Calculated properties

cubic strontium zirconate (110) on a monoclinic SrBiO$_{3}$(010) substrate / r²SCAN+rVV10 / ideal work of separation (W$_{sep}$): 2.36 J/m^2 / smallest cross-interface atomic separation: 2.06 Å / interface dipole potential step ΔV: 0.13 eV
hexagonal cadmium selenide (10-10) on a tetragonal Ba$_{2}$ZrO$_{4}$(001) substrate / r²SCAN+rVV10 / ideal work of separation (W$_{sep}$): 0.68 J/m^2 / smallest cross-interface atomic separation: 2.19 Å / interface dipole potential step ΔV: 2.63 eV
B1 erbium arsenide (100) on a titanium dioxide (100) (P4$_{2}$/mnm) substrate / r²SCAN+rVV10 (remark: this method failed a lab check: work of separation) / ideal work of separation (W$_{sep}$): 0.67 J/m^2
tetragonal copper gallium diselenide (110) on a cubic zinc selenide (110) substrate / r²SCAN+rVV10 / ideal work of adhesion: 1.07 J/m^2 / min. cross-interface atomic distance: 2.39 Å / interfacial dipole shift: 0.15 eV